DFT results

| compound | case | functional | remark | binding energy offset of the cobalt 2p3/2 photoemission peak from the substrate's own peak [eV] | initial-state component of the Co 2p3/2 binding energy shift with respect to the substrate line [eV] | final-state contribution to the Co 2p3/2 core-level shift relative to the substrate peak [eV] |
|---|---|---|---|---|---|---|
| bare Co(0001) slab | surface Co atom (bonded to 9 Co, and to 2 C and Co of the adsorbate; 0.3 Å above the adsorbate-free surface's top heavy atom) beside the adsorbed product of the step CCTBA → CO* + C11H10Co2O5* (CCTBA dissociates at its Co-C bond), adsorbate coverage of 1.19 per nm² | r²SCAN ΔSCF on r²SCAN+rVV10 geometries | its lab check passed, but had no case like this; the product may have lower forms; about the mean of a spin-split line | -0.33 | -0.20 | -0.13 |